Relaxed structures from a DFT study of Si on Al's site at the Al core of the 30° Shockley partial in AlSb (F-43m)

They can include metastable forms and reference structures, such as a clean host or a free molecule. Learned potentials proposed many of the starting structures, and made any amorphous part.

The defect in the dipole's cell (Al287Sb288Si, charge +1), relaxed in r2SCAN:
576
Lattice="23.3494 -21.4254 1.0394 22.1577 21.4254 -0.9375 0 0 17.4789" pbc="T T T"
Sb 13.611 10.251 -0.399
Al 16.156 11.131 -0.262
Al 31.294 11.139 -0.329
Sb 18.731 6.683 -0.211
Sb 26.31 6.667 -0.178
Al 21.261 7.563 -0.176
Al 28.825 7.552 -0.238
Sb 21.23 10.236 -0.19
Sb 28.791 10.225 -0.241
Al 23.756 11.121 -0.185
Sb 16.184 13.813 -0.234
Al 18.724 14.697 -0.156
Al 26.273 14.686 -0.18
Sb 23.871 3.103 -0.091
Al 18.802 4.011 -0.139
Al 26.386 3.995 -0.118
Sb 23.755 13.797 -0.146
Sb 18.791 17.373 -0.064
Sb 26.298 17.363 -0.096
Al 24.001 0.433 0.04
Al 16.571 0.459 0.047
Al 21.33 18.279 -0.037
Sb 14.117 -0.487 0.136
Al 14.138 -3.167 0.3
Al 29.267 -3.129 0.253
Sb 31.918 -7.557 0.422
Sb 34.467 -3.906 0.417
Al 11.682 -6.868 0.5
Al 34.453 -6.608 0.524
Sb 11.71 -4.238 0.508
Sb 9.134 -7.631 0.642
Al 6.642 -3.151 0.772
Al 37.03 -3.062 0.909
Sb 6.697 -0.457 0.933
Al 4.248 0.483 1.045
Sb 44.9 -0.464 1.166
Al 42.4 0.442 1.23
Sb 4.61 3.143 1.321
Sb 37.196 -0.401 1.364
Al 7.179 4.009 1.394
Sb 7.241 6.69 1.496
Al 37.581 4.08 1.616
Sb 37.623 6.743 1.654
Al 9.794 7.549 1.702
Sb 12.44 3.075 1.826
Sb 35.074 3.26 1.809
Al 32.586 7.618 1.804
Sb 32.57 10.278 1.831
Al 12.348 11.175 1.762
Sb 14.911 6.684 1.868
Sb 30.095 6.676 1.938
Sb 17.43 10.246 1.936
Sb 10.436 -0.669 1.997
Al 14.968 4.007 1.952
Al 30.16 4 2.004
Sb 22.527 6.67 2.017
Al 17.449 7.568 1.96
Al 25.048 7.555 2.007
Sb 25.013 10.228 1.996
Al 19.965 11.128 1.993
Al 27.532 11.112 1.952
Sb 19.979 13.805 2.032
Sb 27.52 13.784 1.987
Al 22.507 14.696 2.049
Sb 32.742 -0.451 2.121
Sb 20.077 3.112 2.068
Sb 27.653 3.104 2.07
Al 22.6 3.998 2.082
Sb 22.56 17.373 2.142
Al 25.083 18.279 2.117
Sb 25.302 -0.463 2.219
Al 20.238 0.444 2.244
Al 27.814 0.433 2.182
Sb 17.73 -0.448 2.292
Al 12.82 0.449 2.254
Sb 20.398 -18.3 2.396
Al 22.918 -17.408 2.358
Sb 22.984 -14.727 2.45
Al 25.503 -13.844 2.426
Sb 25.518 -11.133 2.444
Sb 22.937 -4.033 2.363
Al 17.872 -3.119 2.405
Al 25.453 -3.13 2.384
Al 17.974 -13.806 2.508
Sb 17.995 -11.135 2.521
Al 20.507 -10.228 2.506
Al 28.088 -10.24 2.507
Sb 20.457 -7.566 2.468
Sb 28.081 -7.573 2.51
Al 22.976 -6.707 2.472
Sb 15.374 -4.029 2.499
Sb 30.566 -4.007 2.481
Al 33.096 -3.073 2.533
Al 15.414 -6.703 2.551
Al 30.621 -6.68 2.583
Al 10.397 -3.284 2.62
Al 35.058 0.72 2.618
Sb 33.167 -11.179 2.692
Al 12.936 -10.289 2.675
Sb 12.918 -7.626 2.711
Sb 35.718 -7.554 2.741
Al 7.872 -6.756 2.842
Sb 7.884 -4.091 2.906
Al 38.269 -6.7 2.98
Al 8.161 0.457 3.002
Sb 38.326 -4.02 3.069
Al 40.889 -3.145 3.169
Sb 3.08 -0.462 3.237
Al 0.588 0.453 3.3
Sb 41.152 -0.475 3.397
Al 38.655 0.398 3.501
Sb 8.501 3.084 3.563
Sb 38.801 3.1 3.75
Al 11.078 3.912 3.944
Sb 11.074 6.617 3.918
Al 36.368 7.61 3.86
Al 33.87 4.18 4.005
Sb 33.83 6.819 3.995
Al 13.61 7.555 4.03
Sb 13.611 10.25 3.973
Al 31.309 11.138 4.036
Al 28.834 7.565 4.128
Sb 28.798 10.237 4.126
Al 16.153 11.137 4.11
Sb 16.174 13.82 4.14
Sb 16.255 3.115 4.178
Sb 31.428 3.107 4.176
Al 18.792 4 4.234
Al 26.388 3.996 4.248
Sb 18.725 6.675 4.16
Sb 26.32 6.669 4.188
Al 21.256 7.559 4.195
Sb 21.231 10.235 4.179
Al 23.757 11.124 4.185
Sb 23.767 13.802 4.222
Al 18.715 14.698 4.219
Al 26.288 14.695 4.189
Al 31.523 0.412 4.331
Sb 23.876 3.106 4.274
Sb 18.772 17.375 4.319
Sb 26.341 17.376 4.27
Al 21.308 18.278 4.339
Sb 21.54 -0.464 4.412
Sb 29.021 -0.459 4.413
Al 24.041 0.437 4.396
Al 16.406 0.452 4.445
Sb 24.164 -18.291 4.539
Al 26.694 -17.375 4.543
Al 21.662 -3.136 4.546
Al 19.143 -17.405 4.598
Sb 26.772 -14.687 4.63
Al 21.723 -13.831 4.643
Sb 19.148 -4.015 4.584
Sb 26.733 -4.018 4.591
Al 29.261 -3.118 4.633
Sb 13.877 -0.468 4.564
Sb 19.209 -14.723 4.676
Al 29.319 -13.822 4.705
Sb 21.742 -11.152 4.678
Sb 29.339 -11.139 4.719
Al 16.729 -10.253 4.726
Al 24.245 -10.235 4.667
Sb 16.693 -7.585 4.719
Sb 24.262 -7.57 4.655
Al 19.198 -6.683 4.663
Al 26.793 -6.686 4.68
Al 14.095 -3.137 4.675
Sb 14.224 -11.159 4.823
Al 31.891 -10.247 4.842
Sb 31.919 -7.554 4.793
Sb 34.484 -3.905 4.781
Al 11.623 -6.695 4.878
Al 34.456 -6.61 4.891
Sb 11.589 -3.998 4.893
Sb 9.128 -7.619 5.011
Al 6.707 -3.154 5.137
Sb 6.972 -0.469 5.243
Al 35.117 0.718 5.233
Al 37.069 -3.098 5.258
Al 4.444 0.461 5.373
Sb 44.82 -0.463 5.561
Al 42.322 0.446 5.638
Sb 37.431 -0.473 5.714
Sb 4.633 3.14 5.672
Al 7.193 4.006 5.742
Sb 7.244 6.69 5.85
Al 37.605 4.08 5.955
Sb 37.627 6.742 6.025
Sb 35.116 3.235 6.133
Al 9.793 7.552 6.063
Al 12.339 11.177 6.128
Sb 12.398 3.05 6.219
Sb 14.898 6.665 6.243
Al 32.581 7.629 6.207
Sb 32.569 10.287 6.213
Al 14.945 3.982 6.331
Al 30.15 4.008 6.342
Sb 30.09 6.683 6.307
Al 17.439 7.557 6.33
Sb 17.425 10.237 6.304
Al 27.532 11.108 6.323
Sb 20.085 3.111 6.433
Sb 27.646 3.108 6.44
Al 22.605 3.998 6.449
Sb 22.53 6.67 6.385
Al 25.052 7.553 6.373
Sb 25.014 10.226 6.365
Al 19.962 11.123 6.361
Sb 19.982 13.8 6.396
Sb 27.516 13.778 6.363
Al 22.51 14.695 6.414
Sb 32.962 -0.391 6.473
Sb 22.569 17.373 6.499
Al 25.092 18.288 6.47
Sb 17.76 -0.454 6.593
Sb 25.272 -0.46 6.612
Al 20.262 0.442 6.572
Al 27.773 0.437 6.583
Al 22.904 -17.395 6.733
Sb 20.383 -18.299 6.77
Sb 22.984 -14.716 6.815
Al 25.506 -13.814 6.824
Sb 25.546 -11.137 6.84
Sb 20.465 -7.572 6.845
Al 22.98 -6.682 6.833
Sb 15.378 -4.037 6.839
Sb 22.926 -4.013 6.753
Sb 30.593 -3.985 6.845
Al 17.876 -3.123 6.759
Al 25.446 -3.126 6.757
Al 12.664 0.431 6.806
Al 17.974 -13.804 6.875
Sb 17.975 -11.134 6.909
Al 20.484 -10.242 6.867
Al 28.079 -10.245 6.902
Sb 28.085 -7.568 6.873
Al 15.421 -6.71 6.906
Al 33.127 -3.039 6.89
Al 12.939 -10.292 7.007
Sb 12.922 -7.631 7.005
Al 30.622 -6.665 6.951
Sb 33.157 -11.177 7.053
Sb 35.712 -7.552 7.114
Al 7.867 -6.767 7.221
Al 10.372 -3.278 7.195
Sb 7.862 -4.105 7.313
Al 38.261 -6.696 7.362
Sb 38.306 -4.015 7.468
Sb 3.127 -0.449 7.529
Al 40.867 -3.135 7.552
Al 0.627 0.456 7.615
Al 8 0.488 7.558
Sb 10.368 -0.661 7.811
Sb 41.057 -0.458 7.82
Al 38.551 0.473 7.963
Sb 8.458 3.119 7.953
Sb 38.784 3.147 8.135
Al 36.361 7.615 8.227
Al 11.053 3.93 8.325
Al 33.868 4.056 8.348
Sb 11.061 6.63 8.289
Sb 13.603 10.252 8.34
Sb 33.853 6.728 8.354
Al 13.602 7.558 8.399
Al 31.299 11.139 8.41
Sb 16.277 3.115 8.544
Sb 31.392 3.135 8.534
Sb 18.732 6.681 8.528
Al 28.827 7.553 8.502
Sb 21.231 10.236 8.549
Sb 28.794 10.225 8.498
Al 16.151 11.131 8.477
Sb 16.183 13.812 8.505
Al 31.61 0.473 8.616
Sb 23.873 3.106 8.648
Al 18.803 4.009 8.6
Al 26.387 3.997 8.622
Sb 26.312 6.668 8.561
Al 21.262 7.562 8.563
Al 23.756 11.121 8.554
Sb 23.755 13.797 8.593
Al 18.723 14.696 8.583
Al 26.273 14.687 8.559
Sb 26.298 17.364 8.642
Sb 29.101 -0.448 8.746
Sb 18.791 17.373 8.675
Al 21.329 18.28 8.702
Sb 21.49 -0.451 8.798
Al 24.001 0.436 8.78
Al 16.572 0.459 8.786
Sb 24.174 -18.291 8.897
Al 26.708 -17.386 8.907
Al 21.643 -3.118 8.922
Sb 14.118 -0.487 8.875
Al 19.143 -17.398 8.976
Sb 19.21 -14.718 9.046
Sb 26.782 -14.707 9
Al 21.724 -13.824 9.007
Sb 21.754 -11.146 9.036
Al 24.272 -10.248 9.035
Sb 24.268 -7.575 9.012
Al 19.187 -6.682 9.025
Al 26.795 -6.682 9.039
Sb 19.131 -4.01 8.957
Sb 26.744 -4.01 8.956
Al 14.14 -3.169 9.039
Al 29.274 -3.112 8.993
Al 29.324 -13.832 9.072
Sb 29.355 -11.147 9.096
Al 16.702 -10.252 9.101
Sb 16.677 -7.581 9.093
Sb 14.19 -11.139 9.197
Al 31.896 -10.252 9.217
Sb 31.913 -7.558 9.161
Al 11.683 -6.868 9.239
Sb 11.711 -4.238 9.247
Sb 34.466 -3.907 9.156
Al 34.447 -6.61 9.264
Sb 9.135 -7.631 9.381
Al 6.641 -3.149 9.512
Al 37.028 -3.065 9.649
Sb 6.695 -0.453 9.672
Al 4.246 0.491 9.785
Sb 44.9 -0.463 9.904
Al 42.4 0.443 9.97
Sb 37.194 -0.405 10.105
Sb 4.604 3.153 10.062
Al 7.174 4.014 10.135
Sb 7.233 6.696 10.236
Al 37.578 4.078 10.355
Sb 37.618 6.74 10.395
Al 9.787 7.551 10.443
Sb 35.072 3.258 10.549
Al 32.588 7.619 10.545
Al 12.338 11.174 10.503
Sb 12.439 3.075 10.564
Sb 14.91 6.684 10.606
Sb 32.573 10.279 10.573
Sb 10.436 -0.67 10.736
Al 14.968 4.007 10.691
Al 30.161 4.003 10.744
Sb 30.096 6.678 10.679
Al 17.449 7.568 10.698
Al 25.049 7.555 10.747
Sb 17.429 10.245 10.674
Sb 25.015 10.228 10.735
Al 19.964 11.128 10.731
Al 27.533 11.112 10.691
Sb 27.521 13.784 10.726
Sb 20.078 3.112 10.809
Sb 27.655 3.108 10.81
Al 22.6 3.998 10.822
Sb 22.527 6.67 10.757
Sb 19.979 13.805 10.77
Al 22.507 14.696 10.788
Sb 32.742 -0.452 10.86
Al 27.816 0.437 10.921
Sb 22.56 17.373 10.88
Al 25.083 18.279 10.855
Sb 25.304 -0.456 10.959
Sb 17.73 -0.447 11.032
Al 12.82 0.449 10.992
Al 20.239 0.444 10.986
Sb 20.399 -18.301 11.134
Al 22.917 -17.396 11.096
Sb 22.93 -4.011 11.113
Al 17.874 -3.118 11.142
Al 25.452 -3.123 11.118
Sb 22.99 -14.718 11.177
Al 17.968 -13.807 11.242
Al 25.513 -13.823 11.19
Sb 25.545 -11.145 11.233
Al 20.484 -10.243 11.212
Sb 20.467 -7.572 11.203
Sb 28.075 -7.578 11.237
Al 22.983 -6.68 11.178
Sb 15.376 -4.031 11.239
Sb 30.567 -4.007 11.219
Sb 17.974 -11.136 11.272
Al 28.076 -10.253 11.269
Al 15.416 -6.705 11.289
Al 30.61 -6.682 11.32
Al 33.095 -3.074 11.272
Sb 33.154 -11.177 11.434
Al 12.941 -10.289 11.418
Al 10.398 -3.284 11.359
Al 35.057 0.719 11.358
Sb 12.919 -7.626 11.45
Sb 35.716 -7.555 11.48
Al 7.872 -6.757 11.58
Sb 7.885 -4.092 11.644
Al 38.267 -6.701 11.72
Al 8.162 0.458 11.741
Sb 38.325 -4.022 11.809
Al 40.888 -3.146 11.908
Sb 3.081 -0.462 11.976
Al 0.588 0.453 12.039
Sb 41.152 -0.475 12.136
Al 38.654 0.397 12.241
Sb 8.501 3.085 12.3
Sb 38.802 3.1 12.489
Al 36.368 7.611 12.601
Al 11.079 3.913 12.682
Al 33.871 4.18 12.745
Sb 11.074 6.617 12.655
Sb 33.831 6.819 12.736
Sb 13.611 10.25 12.71
Al 13.61 7.555 12.768
Al 16.153 11.136 12.848
Al 31.31 11.138 12.776
Sb 16.255 3.115 12.917
Sb 31.428 3.107 12.916
Sb 18.724 6.675 12.899
Sb 26.32 6.67 12.929
Al 21.256 7.559 12.935
Al 28.834 7.565 12.868
Sb 21.231 10.235 12.918
Sb 28.799 10.238 12.866
Al 23.757 11.124 12.924
Sb 16.174 13.82 12.879
Al 26.288 14.694 12.928
Sb 23.876 3.106 13.015
Al 18.792 4.001 12.974
Al 26.388 3.996 12.989
Sb 23.767 13.801 12.961
Al 18.715 14.697 12.958
Sb 26.341 17.375 13.009
Al 24.041 0.438 13.136
Al 31.523 0.412 13.069
Sb 18.772 17.374 13.058
Al 21.308 18.278 13.078
Sb 21.539 -0.461 13.16
Sb 29.021 -0.459 13.151
Al 16.406 0.452 13.184
Sb 24.164 -18.291 13.275
Al 19.143 -17.405 13.334
Al 26.695 -17.377 13.297
Sb 19.148 -4.014 13.324
Sb 26.733 -4.018 13.326
Al 21.662 -3.133 13.294
Sb 13.877 -0.468 13.302
Sb 19.21 -14.723 13.41
Sb 26.773 -14.689 13.388
Al 21.723 -13.831 13.364
Sb 21.742 -11.152 13.393
Al 24.246 -10.236 13.399
Sb 24.262 -7.571 13.371
Al 19.198 -6.683 13.382
Al 26.793 -6.687 13.402
Al 14.095 -3.138 13.412
Al 29.261 -3.118 13.368
Al 29.319 -13.823 13.453
Sb 29.337 -11.14 13.477
Al 16.731 -10.253 13.475
Sb 16.694 -7.585 13.459
Sb 31.919 -7.555 13.528
Sb 34.485 -3.905 13.521
Sb 14.225 -11.159 13.572
Al 31.89 -10.248 13.596
Al 11.623 -6.695 13.617
Al 34.456 -6.61 13.629
Sb 11.589 -3.998 13.632
Sb 9.129 -7.619 13.75
Al 6.708 -3.157 13.876
Al 37.069 -3.097 13.999
Sb 6.976 -0.473 13.981
Al 35.117 0.719 13.973
Al 4.446 0.452 14.113
Sb 44.82 -0.464 14.299
Al 42.322 0.445 14.378
Sb 4.64 3.127 14.415
Sb 37.432 -0.471 14.455
Al 7.197 4 14.483
Sb 7.252 6.684 14.59
Al 37.608 4.082 14.694
Sb 37.632 6.744 14.765
Al 9.8 7.549 14.804
Sb 35.118 3.236 14.874
Al 32.58 7.628 14.947
Al 12.347 11.177 14.869
Sb 12.399 3.049 14.957
Sb 14.899 6.665 14.981
Sb 30.089 6.681 15.048
Sb 17.426 10.237 15.041
Sb 32.568 10.286 14.955
Al 14.946 3.982 15.07
Al 30.149 4.006 15.082
Sb 22.529 6.67 15.125
Al 17.44 7.558 15.069
Al 25.051 7.553 15.113
Sb 25.013 10.226 15.104
Al 19.963 11.122 15.1
Al 27.531 11.108 15.062
Sb 19.982 13.8 15.136
Sb 27.515 13.778 15.102
Sb 32.962 -0.391 15.213
Sb 20.083 3.113 15.175
Sb 27.644 3.105 15.18
Al 22.604 3.998 15.19
Al 22.51 14.695 15.153
Sb 22.568 17.373 15.238
Al 25.092 18.283 15.21
Sb 17.759 -0.453 15.333
Al 20.26 0.445 15.315
Al 27.77 0.433 15.323
Sb 25.27 -0.466 15.352
Sb 20.382 -18.298 15.508
Al 22.906 -17.406 15.47
Sb 22.98 -14.724 15.542
Al 22.974 -6.709 15.54
Sb 22.931 -4.033 15.502
Al 17.874 -3.123 15.496
Al 25.446 -3.133 15.491
Al 12.664 0.43 15.545
Al 17.98 -13.804 15.609
Al 25.498 -13.832 15.585
Sb 25.524 -11.12 15.629
Al 20.507 -10.227 15.572
Sb 20.455 -7.565 15.579
Sb 28.092 -7.561 15.6
Al 15.42 -6.708 15.643
Sb 15.376 -4.036 15.579
Sb 30.592 -3.985 15.583
Al 33.127 -3.038 15.63
Sb 17.998 -11.134 15.66
Al 28.095 -10.23 15.667
Sb 12.922 -7.631 15.745
Al 30.634 -6.663 15.688
Sb 33.168 -11.179 15.795
Al 12.937 -10.292 15.75
Sb 35.714 -7.552 15.852
Al 10.372 -3.279 15.934
Al 7.866 -6.768 15.96
Al 38.262 -6.696 16.101
Sb 7.863 -4.107 16.052
Sb 38.307 -4.015 16.207
Al 40.867 -3.136 16.292
Sb 3.127 -0.455 16.268
Al 8.001 0.485 16.297
Al 0.627 0.451 16.354
Sb 10.369 -0.662 16.551
Sb 41.058 -0.458 16.559
Al 38.556 0.479 16.702
Sb 8.463 3.114 16.693
Sb 38.793 3.157 16.874
Sb 11.067 6.627 17.029
Al 36.362 7.615 16.967
Al 11.057 3.927 17.065
Al 33.866 4.053 17.087
Sb 33.853 6.726 17.093
Al 13.607 7.558 17.139
Sb 16.276 3.115 17.284
Sb 31.389 3.129 17.274
Al 31.604 0.465 17.356
Sb 21.49 -0.456 17.537
Sb 29.093 -0.461 17.486
Sb 24.175 -18.295 17.636
Al 26.712 -17.404 17.645
Al 19.154 -17.387 17.715
Sb 26.795 -14.722 17.738
Al 21.757 -13.839 17.745
Sb 19.128 -4.009 17.696
Sb 26.727 -4.033 17.695
Al 21.642 -3.126 17.661
Sb 19.225 -14.697 17.785
Al 29.337 -13.841 17.811
Sb 29.373 -11.154 17.836
Sb 21.798 -11.126 17.773
Al 16.707 -10.25 17.84
Si 24.275 -10.252 17.773
Sb 16.674 -7.58 17.832
Sb 24.268 -7.625 17.755
Al 19.181 -6.679 17.764
Al 26.822 -6.709 17.78
Sb 14.194 -11.14 17.937
Al 31.915 -10.25 17.958
